DFT results

r2SCAN with HSE06 band edges gives interstitial Sn in SrCaSn (space group Pnma) (in the growth that favours it most) a defect formation energy at mid-gap of 2.05 eV.
r2SCAN+rVV10 gives Ga and Se on each other's sites in GaSe (space group P-6m2) (charge: 0) a site-exchange energy for two neighboring atoms of 3.97 eV.
HSE gives the boron–chlorine complex (BC–ClC) in 4H-SiC an E(−/2−) - E_VBM of 3.10 eV and an E_CBM - E(−/2−) of 0.04 eV.
r²SCAN predicts that the (10-14) surface of BaTi4(PO4)6 (space group R-3) (ending in Ti2O4 over O) has a perpendicular relaxation of the outermost oxygen atoms away from the slab's central plane of 0.15 angstrom.
r2SCAN with HSE06 band edges gives antimony on the nitrogen site (SbN) in wurtzite-derived Mg₂SbN₃ (8b position, fractional coordinates 0.16, 0.17, 0.39) (remark: further charges may be stable) an E_CBM - E(4+/3+) of 2.25 eV, an E(3+/2+) - E_VBM of 0.80 eV, an E_CBM - E(3+/2+) of 1.91 eV, an E(2+/+) - E_VBM of 1.23 eV, an E_CBM - E(2+/+) of 1.47 eV and an E(+/0) - E_VBM of 1.57 eV.
r2SCAN+rVV10 with HSE06 band edges gives an aluminum vacancy defect (VAl) in wurtzite AlSb (space group No. 186) a number of unpaired electrons in the -1 charge state of 2, a number of unpaired electrons in the -2 charge state of 1 and a number of unpaired electrons in the -3 charge state of 0.00.
r²SCAN gives LaPt₂In(0001) (space group No. 194) (terminated by a half layer of Pt, with In beneath and, on the other side, terminated by a half layer of Pt, with La beneath) a γ_avg of 1.08 J m-2 and an azimuthally averaged mean surface stress (tensile > 0) of 1.2 N/m.
r²SCAN gives KSb₂(PO₄)(SO₄)₂(011) (space group No. 2) (K-terminated, with O beneath, from the bulk band edges) an electron affinity χ of 1.54 eV.
r²SCAN predicts that the (110) surface of TbCu4In (space group F-43m) (ending in half a plane of Cu over TbCu2In) has a surface energy γ of 1.56 J m-2.
r2SCAN+rVV10 gives HfVS₄ (space group No. 12) an exfoliation energy of 20.6 meV Å⁻², an E_exf per atom of 71 meV atom⁻¹, an exfoliation energy relative to a lower-energy bulk stacking of 21.2 meV Å⁻², a single-layer electronic density of states at the Fermi energy of 0.23 per eV per atom and a monolayer band overlap of 0.38 eV.
r2SCAN with HSE06 band edges predicts that an oxygen vacancy defect (VO) in Ca₃ZrSi₂O₉ (space group No. 14) (4e (0.34, 0.61, 0.02)) has an E(2+/+) - E_VBM of 3.84 eV, an E_CBM - E(2+/+) of 2.49 eV, an E(+/0) - E_VBM of 4.84 eV, an E_CBM - E(+/0) of 1.49 eV, an E(0/−) - E_VBM of 5.57 eV and an E_CBM - E(0/−) of 0.76 eV.
HSE predicts that oxygen-site carbon (CO) in Sr₃GeO₅ (space group No. 130) (at (x, y, z) = (0.08, 0.66, 0.4), Wyckoff 16g) has an E(4+/2+) - E_VBM of 1.92 eV, an E_CBM - E(4+/2+) of 2.70 eV, an E(2+/+) - E_VBM of 1.94 eV, an E_CBM - E(2+/+) of 2.68 eV, an E(−/2−) - E_VBM of 3.29 eV and an E_CBM - E(−/2−) of 1.33 eV.